Computed values

Crystal, Symmetry, Case, Method, Remark, Result
amorphous In-Ga-Zn oxide (In:Ga:Zn = 5:1:6), -, "O atom (bonded to 2 In and 2 Zn at 1.98 to 2.38 Å), defect-free, quenched sample 1", DFT (r2SCAN), "such values missed their lab check; a learned potential made the glass; the sign means little, as η is near 1", C_Q (e²qQ/h) of ¹⁷O 4.42 MHz; asymmetry parameter η of the electric field gradient tensor 0.96
As_Ti point defect 1.3 Å beneath the Al-terminated (110) surface of γ-TiAl, -, Miller indices in the 4-atom cell setting, RPBE on rescaled rev-vdW-DF2 geometries, the same calculation in rev-vdW-DF2 missed its lab check on pure metals, substitution energy E_sub with AsH₃ gas minus 3/2 H₂ as the As reservoir and solid Ti as the Ti reservoir -0.66 eV; ΔE_seg (this site minus the equivalent site at 4.2 Å depth) -0.44 eV
reaction Ga(NH₂)(g) + e⁻ → Ga(g) + NH₂⁺(g) + 2e⁻, -, -, r2SCAN-D4//ωB97X-D3(BJ), not checked against measurements, 0 K thermochemical threshold energy 14.65 eV
"P42/nmc tetragonal Hf₀.₅Zr₀.₅O₂, Co on 6.25% of cation sites, compensating O vacancies on 3.12% of O sites", -, "fully relaxed, single Hf₁₅Zr₁₅Co₂O₆₂ SQS", r2SCAN+rVV10, not checked against measurements, calculated band-gap energy (counting any defect levels) 2.31 eV
interstitial H near the interface of amorphous Al2O3 on amorphous InGa3Zn2O8, -, "2.4 Å into the amorphous Al2O3 from interface 2, bonded to 1 O at charge +1, bonded to 2 Al at charge -1", DFT (r2SCAN), one site in one model; one charge is only metastable; the same calculation in HSE06 missed its lab check, "E(+1/0) − E_V, with E_V of amorphous InGa₃Zn₂O₈ 4.71 eV; E(+1/-1) − E_V, with E_V of amorphous InGa₃Zn₂O₈ 3.13 eV"
TS of the silylation MoOCl₄(g) + SiH₂Cl₂(g) → MoO(SiHCl₂)Cl₃(g) + HCl(g), -, on the singlet potential energy surface, ωB97X-V, -, length of the forming H–Cl bond 1.68 Å; Mayer bond order of the forming H-Cl bond 0.33
amorphous indium zinc oxide with an atomic In:Zn ratio of 1:1, -, "O atom (bonded to 4 In; 3.38 Å from the defect) at interstitial H (charge +1; as a hydroxyl; nearest metals In at 2.6 Å, Zn at 2.6 Å, In at 2.7 Å, In at 2.9 Å and In at 3.0 Å)", LAK on r2SCAN geometries, such values missed their lab check; a learned potential made the glass; includes a lasting rearrangement of the glass, C_Q (e²qQ/h) of ¹⁷O -2.69 MHz
"β-Si₃N₄(0001) (6.0 NH₂/nm², 6.0 NH/nm²)", -, "surface N atom (bonded to 2 H, and to C of the adsorbate; donating an H bond to N; 0.8 Å above the adsorbate-free surface's top heavy atom) beside reacted CO (turned into CH2NO (with NH2 from the slab, on Si)), at a coverage of 0.67/nm²", r2SCAN+rVV10, other products may be lower, nitrogen–hydrogen bond length 1.01 Å; bond length between surface N and adsorbate C 1.36 Å; H-bond distance between its own H and the accepting N atom 2.33 Å
Si-I, -, "Co_Si, charge 0, 1 unpaired e⁻, defect conc. 1E20/cm³", HSE06 (partly with r2SCAN force constants) + T-matrix and Boltzmann transport, "the same calculation in r2SCAN missed its lab check; leaves out scattering by the defect's spin or reorientation; rough, as its electronic state depends on the k-points", ⟨τ_ph-def⁻¹⟩ at 1 THz (mass difference only) 0.033 ns⁻¹; ⟨τ_ph-def⁻¹⟩ at 1.5 THz (mass difference only) 0.19 ns⁻¹; ⟨τ_ph-def⁻¹⟩ at 2 THz (mass difference only) 0.76 ns⁻¹; ⟨τ_ph-def⁻¹⟩ at 3 THz (mass difference only) 11 ns⁻¹; ⟨τ_ph-def⁻¹⟩ at 4 THz (mass difference only) 50 ns⁻¹; ⟨τ_ph-def⁻¹⟩ at 6 THz (mass difference only) 27 ns⁻¹
the reaction AlI3* + RhCl3* → AlClI3* + RhCl2* on Al/Rh-terminated RhAl(110), -, -, harmonic transition-state theory on rev-vdW-DF2, "this method missed its lab check on barriers; close to its periodic image, so may depend on the cell's size; further bonds break past the saddle", "lg(k_f/s⁻¹) at 200 °C, site-normalised, unit coverages 10.2; lg(k_f/s⁻¹) at 300 °C, site-normalised, unit coverages 10.5; lg(k_f/s⁻¹) at 400 °C, site-normalised, unit coverages 10.7; log10 of the reverse rate coefficient in s⁻¹ per surface site at 300 °C, for unit coverages of the reacting species 6.5"
tantalum nitride (TaN), "P-62m, no. 189", "V_N–O complex, O neighboring 5 Ta, incl. N vacancy formation, μ_O from H₂O with H₂ as product, μ_N from pure N", DFT (r2SCAN), not checked against measurements, solution energy without ZPE correction 1.86 eV; E_sol (with ZPE) 1.65 eV
wurtzite BeO, -, "B_Be, q = +1, defect density 1×10²⁰ cm⁻³, without phonon-carrier scattering", HSE06 (partly with r2SCAN force constants) + T-matrix and Boltzmann transport, the same calculation in r2SCAN missed its lab check on dopants that give free carriers; the defect's scattering is probably a little low, mode-averaged phonon-defect scattering rate at 3 THz with only the interatomic force constants (IFCs) perturbed 0.032 ns⁻¹; mode-averaged phonon-defect scattering rate at 4 THz with only the interatomic force constants (IFCs) perturbed 0.13 ns⁻¹; mode-averaged phonon-defect scattering rate at 6 THz with only the interatomic force constants (IFCs) perturbed 1.1 ns⁻¹; mode-averaged phonon-defect scattering rate at 8 THz with only the interatomic force constants (IFCs) perturbed 4.9 ns⁻¹; mode-averaged phonon-defect scattering rate at 12 THz with only the interatomic force constants (IFCs) perturbed 42 ns⁻¹; mode-averaged phonon-defect scattering rate at 16 THz with only the interatomic force constants (IFCs) perturbed 83 ns⁻¹
Cu at a Si site of the [001] Σ5 (310) symmetric tilt grain boundary in C1 (CaF2-type) NiSi₂, -, "Si-site substitution at the loosest site, GB area per solute 0.92 nm²", DFT (r2SCAN), not checked against measurements, E_seg relative to a substitutional site in bulk NiSi₂ (negative if bound) 1.01 eV
an isolated pair of neutral Si and P atoms, -, "lowest electronic state found, head-on collision, by centre-of-mass energy", scalar-relativistic PBE0, not checked against measurements, distance of closest approach at 1 eV 1.553 Å; distance of closest approach at 3 eV 1.495 Å; distance of closest approach at 10 eV 1.359 Å; distance of closest approach at 30 eV 1.154 Å; distance of closest approach at 100 eV 0.855 Å; distance of closest approach at 300 eV 0.615 Å
wurtzite AlN with Zr on 12.5% of the cation sites and compensating vacancies on 4.17% of the cation sites, -, "stress-free, one quasi-random Al40Zr6N48 cell, uniform polarization reversal through the layered hexagonal structure", DFT-LDA, not checked against measurements, switching barrier E_b 113.5 meV per formula unit; E_reversed − E_initial (dopants fixed in place) 6.0 meV per formula unit; half the switched polarization along c 116.7 μC/cm2
reaction RuO(Cp)* → Ru(Cp)* + O* on Ru(10-11), -, -, harmonic transition-state theory on RPBE//rev-vdW-DF2, -, "200 °C forward rate constant, log10(k/s⁻¹) 11.4; 300 °C forward rate constant, log10(k/s⁻¹) 11.6; 400 °C forward rate constant, log10(k/s⁻¹) 11.8; log10 of the reverse rate coefficient in s⁻¹ per surface site at 300 °C, for unit coverages of the reacting species 5.7"